First-principles data

The reaction O-TaCl4* + AlHMe2 → O-TaHCl3* + AlMe2Cl (ligand swap with a co-reactant; following O-H* + TaCl5 → O-TaCl4* + HCl; the grafted Ta is bonded to one O and one OH of the surface) on hydroxylated α-cristobalite SiO2(101) with 4.9 single silanols per nm² (A = 1.63 nm² per surface cell) was studied in r2SCAN+rVV10 (remark: not checked against measurements; that state lies past the path's highest saddle), where its E_ads before reaction (negative = bound) equals -1.50 eV.
Within r2SCAN+rVV10, the reaction O-ZnEt* + H2O2 → O-Zn(OEt)* + H2O (oxidant's insertion; following O-H* + ZnEt2 → O-ZnEt* + C2H6; the grafted Zn is bonded to one O and one OH of the surface) on hydroxylated wurtzite ZnO(0001) with 5.6 bridging OH/nm² (A = 1.08 nm² per surface cell) (remark: not checked against measurements; the polar slab has an unscreened field) is found to have an E_ads before reaction (negative = bound) of -1.61 eV.
The reaction InCH3(g) + H* → InH(CH3)* (insertion in a surface bond) at a surface N atom on H-covered GaN(000-1) (H on three top atoms in four, 1.05 nm² cell) was studied in rev-vdW-DF2//r2SCAN+rVV10 (remark: not checked against measurements), where its E_ads before reaction (negative = bound) equals -1.07 eV and its ΔE_rxn from the separated reactants to the product equals -0.64 eV.
The etch step (*Ge)2(*SiF)GeF + HF(g) → (*Ge)2GeF2 + *SiHF (HF breaking the Ge-Si dimer bond) on Si0.5Ge0.5(100)-(2×1), with one F on each dimer atom (1.22 nm² cell) was studied in RPBE//r2SCAN+rVV10 (remark: not checked against measurements; one random arrangement of the alloy), where its E_ads before reaction (negative = bound) equals -0.13 eV.
Within HSE06-D3(BJ)//r2SCAN+rVV10, the etch step (*Si)(*SiH)2SiBr + H2O(g) → (*Si)(*SiH)SiBr(OH) + *SiH2 (H2O breaking the Si-Si chain bond) on Si(110), with one H on each top Si atom (1.25 nm² cell) (remark: not checked against measurements) is found to have an adsorption energy E_ads before reaction (negative = exothermic) of -0.17 eV and a reaction energy ΔE_r (product relative to isolated reactants) of 0.76 eV.
Within RPBE//r2SCAN+rVV10, the ligand transfer F* + AlCl(CH3)2 → Cl* + AlF(CH3)2, which hands Cl to a top Al atom (originally bonded to 5 F; already with 1 Cl in place of as many F) on fivefold-coordinated site on the α-AlF3 (01-12) surface (surface area of 1.92 nm² per cell) (remark: not checked against measurements; other bonds change too) is found to have an E_ads before reaction (negative = bound) of -0.46 eV.
Within HSE06-D3(BJ)//r2SCAN+rVV10, the etch step (*N)2SiF2 + H(g) → (*N)SiHF2 + *N• (H• breaking the Si-N back bond, from the Si side; once the site has reacted with 1 HF) on amorphous Si3N4 with 4.3 F and 4.3 NH per nm² (at a site with one Si that starts bonded to F at 1.58, F at 1.58, N at 1.72 and N at 1.74 Å, whose 1.74 Å bond breaks, 1.16 nm² cell) (remark: not checked against measurements; one patch of a glass that a learned potential made; one site of one small amorphous model; the surface is metastable, as it has a lower form) is found to have an adsorption energy E_ads before reaction (negative = exothermic) of -0.03 eV.
Within RPBE//r2SCAN+rVV10, the reaction AlCH3(g) + H* → AlH(CH3)* (insertion in a surface bond) at a surface N atom on H-covered AlN(000-1) (H on three top atoms in four, 1.00 nm² cell) (remark: not checked against measurements) is found to have an adsorption energy E_ads of the reactant (negative = exothermic) of -0.84 eV and a ΔE_rxn (separated reactants → product) of -2.11 eV.
The etch step Cl2(g) → Cl (on a further Ge) + Cl (on the site's own Ge and its neighbour Ge), with the surface's Ge-Ge and Ge-Ge (the named bond) parted (the first reaction of Cl2 near the Ge-Ge chain bond of (*Ge)(*GeH)2GeCl) on Ge(110) surface with each topmost Ge atom bonded to one H atom (simulation cell of 1.36 nm²) was studied in rev-vdW-DF2//r2SCAN+rVV10 (remark: not checked against measurements), where its adsorption energy E_ads before reaction (negative = exothermic) equals -0.30 eV and its reaction energy ΔE_r (product relative to isolated reactants) equals -0.86 eV.
The reaction O-H* + TiF4 → O-TiF3* + HF (first ligand exchange) on hydroxylated m-HfO2(-111) (2.3 terminal OH nm⁻², 2.3 bridging OH nm⁻²) (in-plane supercell area of 1.31 nm²) was studied in RPBE//r2SCAN+rVV10 (remark: not checked against measurements), where its adsorption energy E_ads of the reactant (negative = exothermic) equals -1.12 eV, its energy of the separated products relative to the separated reactants equals -0.54 eV, its energy change on going from infinitely separated reactants to surface-bound products, before any desorb equals -0.72 eV and its ΔE_des (gaseous product) equals 0.18 eV.
The reaction SiH4 → SiH3* + H* (dissociative adsorption) on Al(111) surface, no adsorbates or surface termination groups (A = 1.10 nm² per surface cell) was studied in RPBE//r2SCAN+rVV10 (remark: not checked against measurements), where its E_ads before reaction (negative = bound) equals 0.08 eV and its ΔE_rxn from the separated reactants to the product equals 0.57 eV.
Within rev-vdW-DF2//r2SCAN+rVV10, the ligand transfer F* + CCl4 → Cl* + CFCl3, which hands Cl to a top Sc atom (originally bonded to 5 F) on 5-fold site on the ScF3(100) surface (surface area of 1.62 nm² per cell) (remark: not checked against measurements) is found to have an E_ads before reaction (negative = bound) of -0.53 eV, a net reaction energy including product desorption, relative to the separated reactants of -0.04 eV, an E(adsorbed products) − E(separated reactants) of -0.13 eV and an E_des(product) of 0.10 eV.
Within r2SCAN+rVV10, the ligand transfer O* + SiF4 → O-SiF3* + F*, which hands F to a top Y atom (originally bonded to 5 O) on clean Y2O3(111) slab with the bixbyite structure (surface area of 1.94 nm² per cell) (remark: not checked against measurements) is found to have an E_ads before reaction (negative = bound) of -2.46 eV.
Within RPBE//r2SCAN+rVV10, the ligand transfer O* + Htfac → O-H* + tfac* (tfac = trifluoroacetylacetonate), which hands tfac to a top Ga atom (originally bonded to 3 O) on adsorbate-free β-Ga2O3(010) (surface area of 1.37 nm² per cell) (remark: not checked against measurements; the surface is metastable, as it has a lower form) is found to have an E_ads before reaction (negative = bound) of 0.13 eV, a ΔE from the separated reactants to the product of -1.37 eV and a reaction energy from the separated reactants to the product, in the surface's lowest form found of -1.94 eV.
Within r2SCAN+rVV10, the reaction NH3(g) → NH2* + H* (dissociative adsorption; NH2 goes to the In atom and H to the P atom) at two bonded surface atoms (bare In and bare P) on bare (110) face of InP (in-plane supercell area of 1.47 nm²) (remark: not checked against measurements) is found to have an adsorption energy E_ads of the reactant (negative = exothermic) of -1.26 eV, a ΔE_rxn (separated reactants → product) of 0.52 eV and a reaction energy referenced to the separated reactants, for the most favorable site found of -0.16 eV.
Within HSE06-D3(BJ)//r2SCAN+rVV10, the reaction O-H* + ZnEt2 → O-ZnEt* + C2H6 (first ligand exchange) on amorphous Al2O3 surface with an OH density of 7.2 nm⁻² (A = 1.11 nm² per surface cell) (remark: not checked against measurements; one patch of a glass that a learned potential made) is found to have an E_ads before reaction (negative = bound) of -1.14 eV, an overall reaction energy, from separated reactants to separated products of -1.99 eV, a reaction energy from separated reactants to separated products, best site found of -2.12 eV, a reaction energy excluding product desorption (separated reactants to adsorbed products) of -2.35 eV and an energy required to desorb the gaseous product of 0.37 eV.
The etch step (*C)2(*CF)CF + HF(g) → (*C)(*CF)CF2 + *CH (HF breaking the C-C back bond) on diamond(100)-(2×1), with one F on each dimer atom (1.01 nm² cell) was studied in HSE06-D3(BJ)//r2SCAN+rVV10 (remark: not checked against measurements), where its adsorption energy E_ads before reaction (negative = exothermic) equals -0.06 eV and its reaction energy ΔE_r (product relative to isolated reactants) equals 4.90 eV.
Within ωB97M-V//r2SCAN+rVV10, the ligand transfer F* + SOCl2 → Cl* + SOFCl, which hands Cl to a top Zr atom (originally bonded to 5 F and 3 O) on fluorinated monoclinic ZrO2(-111), with 18.0 F per nm² (1.33 nm² cell) (remark: not checked against measurements; the starting site has a lower form; the surface is metastable, as it has a lower form) is found to have an E_ads before reaction (negative = bound) of -0.86 eV.
The reaction SiH3Cl(g) → SiH3* + Cl* (dissociative adsorption; SiH3 goes to the Ge atom and Cl to the Sn atom) at neighbouring atoms of two dimers in one row (bare Ge and bare Sn) on Ge(001)-(2×1):H surface, apart from the reacting sites (A = 2.56 nm² per surface cell) was studied in rev-vdW-DF2//r2SCAN+rVV10 (remark: not checked against measurements), where its E_ads before reaction (negative = bound) equals -0.41 eV and its ΔE_rxn from the separated reactants to the product equals -1.28 eV.
Within rev-vdW-DF2//r2SCAN+rVV10, the reaction PH3(g) + Cl* → PH2* + HCl(g) (exchange with a surface group; the molecule's H atom bonds to the surface group's Cl atom, and the rest of the molecule stays on the surface) at a surface Ga atom on otherwise clean GaAs(110) (a neighbouring As bears H, 1.35 nm² cell) (remark: not checked against measurements) is found to have an E_ads before reaction (negative = bound) of -0.86 eV, an overall reaction energy, from separated reactants to separated products of 0.95 eV, a reaction energy excluding product desorption (separated reactants to adsorbed products) of 0.60 eV and an energy required to desorb the gaseous product of 0.36 eV.